| formula | system | functional | remark | net growth per cycle of iridium at a deposition temperature of 200 °C [atoms/nm²] |
|---|---|---|---|---|
| thermal ALD of Ir on Ir(111) from Ir(EtCp)(chd), then chd | doses: 10 Pa for 2 s then 100 Pa for 10 s, with 5 s purges, chd: 1,3-cyclohexadiene | a mean-field microkinetic model on optB88-vdW//rev-vdW-DF2 (worse than guessing on published processes) | this model missed its lab check; the model has no sink for the precursor's carbon, so any that stays limits growth; no growth of Ir; that may be false, as this functional puts deposition too far uphill | 0.00 |